- Hf2Ta3Se2 [I4/mmm]: r2SCAN, from the Fermi surface average Drude plasma frequency 3.86 eV
- RbGa7 [R-3m]: r2SCAN, from the Fermi surface average Drude plasma frequency 2.50 eV
- NdPt3Be2 [P6/mmm]: r2SCAN+rVV10, from the Fermi surface average Drude plasma frequency 5.47 eV
- Ta3B4 [Immm]: r2SCAN, from the Fermi surface average Drude plasma frequency 6.03 eV
- La2H3 [P-3m1]: r2SCAN+rVV10, from the Fermi surface average Drude plasma frequency 3.04 eV
- Y3Ru4Zn2Sn5 [Immm]: r2SCAN, from the Fermi surface average Drude plasma frequency 3.32 eV
- Ta2Mn3OsC [P4/mmm]: r2SCAN, from the Fermi surface average Drude plasma frequency 3.79 eV
- La4Ac2B2N7 [C2/m]: r2SCAN+rVV10, from the Fermi surface average Drude plasma frequency 1.40 eV
- KYNi3As3O [P4/mmm]: r2SCAN, from the Fermi surface average Drude plasma frequency 4.32 eV
- Ba4HgSn6 [P-6m2]: r2SCAN+rVV10, from the Fermi surface average Drude plasma frequency 1.65 eV
- NaSrPt2 [P-6m2]: r2SCAN+rVV10, from the Fermi surface average Drude plasma frequency 4.70 eV
- In2MoS2 [P-3m1]: r2SCAN+rVV10, from the Fermi surface average Drude plasma frequency 4.80 eV
- Li13Pb3 [R-3m]: r2SCAN, from the Fermi surface average Drude plasma frequency 3.95 eV
- Pa3Ir [I-42m]: r2SCAN, from the Fermi surface average Drude plasma frequency 2.04 eV
- LiSr2Sn3 [P6/mmm]: r2SCAN+rVV10, from the Fermi surface average Drude plasma frequency 2.59 eV
- YAlC [Cmcm]: r2SCAN, from the Fermi surface average Drude plasma frequency 2.72 eV
- Lu3Ni2Ir4B3 [C222]: r2SCAN, from the Fermi surface average Drude plasma frequency 2.58 eV
- KTa2S4 [Pmm2]: r2SCAN+rVV10, from the Fermi surface average Drude plasma frequency 2.06 eV
- WReTe2 [P-4m2]: r2SCAN+rVV10, from the Fermi surface average Drude plasma frequency 3.03 eV
- Sc2RuSi2 [C2/m]: r2SCAN+rVV10, from the Fermi surface average Drude plasma frequency 2.06 eV
- KPd3B [P6/mmm]: r2SCAN, from the Fermi surface average Drude plasma frequency 4.11 eV
- Y2CoRhB4 [Pmn21]: r2SCAN, from the Fermi surface average Drude plasma frequency 0.95 eV
- LuTaCN [P4/nmm]: r2SCAN+rVV10, from the Fermi surface average Drude plasma frequency 4.63 eV
- Pa2Ga [I4/mcm]: PBE, from the Fermi surface average Drude plasma frequency 3.54 eV